First-principles data

optB88-vdW gives a neutral vacancy on the Se sublattice (site 1 of 5) in ZrPt3Se5Te3 (space group No. 156) (36-atom cell, chemical potentials of the pure elements) (remark: doubtful: it includes the strain energy of another functional's geometry) a formation enthalpy of 1.92 eV.
MS0 predicts that a neutral vacancy on the W sublattice (site 2 of 5) in ordered TaW2.5Mo0.5N4 (space group No. 1) (32-atom cell, chemical potentials of the pure elements) (remark: doubtful: it includes the strain energy of another functional's geometry) has a formation enthalpy of -2.36 eV.
SevenNet-0 (machine-learned potential) gives a neutral Y-on-La antisite defect (site 2 of 3) in La3YO6 (space group No. 187) (30-atom cell, chemical potentials of the pure elements) a formation enthalpy of 0.10 eV.
DFT-PBEsol gives a neutral vacancy on the Sb sublattice (next to 4 La and 2 Y) in La3YSb4 (space group No. 65) (32-atom cell, chemical potentials of the pure elements) a formation enthalpy of 3.08 eV.